crystal, space group, system, functional, formation energy per atom [eV per atom]
AgMg2GaSe4, "I-42m, No. 121", -, r²SCAN+rVV10, -0.98
Ag8Ga7SbO16, "R-3m, No. 166", no spin, HSE06, -1.15